{"formula": "GST-124", "sg": "R3m, no. 160", "case": "I at the Te position (I(Te)) (next to 3 Sb), site fraction 1/16", "xc": "LDA", "remark": "doubtful: it includes the strain energy of another functional's geometry", "substitution energy [eV]": -0.08}
{"formula": "CdHgTe2", "sg": "P3m1", "xc": "LDA", "remark": "doubtful: it includes the strain energy of another functional's geometry", "energy of formation [eV/atom]": -0.20}
{"formula": "Mg3Zn2O5", "sg": "C2/m", "case": "(100) surface, 4.4 Å film", "xc": "PBE", "mean distance to the nearest neighbour [Å]": 1.896, "distance between the film's outermost nuclei [Å]": 3.299, "shortest distance between two atoms [Å]": 1.849}
{"formula": "Ba2CuHgS4 (barium copper mercury sulfide)", "sg": "P4/mmm, no. 123", "case": "As at the S position (As(S)) (5-fold site), site fraction 1/16", "xc": "MACE-MPA-0 (machine-learned potential)", "substitution energy [eV]": 1.74}
{"formula": "W2MoSi6 (tungsten molybdenum silicide)", "sg": "Fmmm, no. 69", "xc": "r²SCAN", "theoretical band gap [eV]": 0.00}
{"formula": "zinc-blende AlP", "sg": "F-43m", "case": "(110) surface, 9.7 Å film", "xc": "PW91", "remark": "doubtful: it includes the strain energy of another functional's geometry", "surface energy [J/m2]": 0.95}
{"formula": "ordered GaTe0.5Se0.5", "sg": "R3m, no. 160", "case": "free-standing 2D crystal, number of layers: 2", "xc": "r²SCAN+D3(BJ)", "remark": "doubtful", "ionization energy [eV]": 5.02}
{"formula": "SnSi5", "sg": "P3m1", "xc": "r²SCAN", "lattice constant a [Å]": 3.979, "lattice constant c [Å]": 9.769}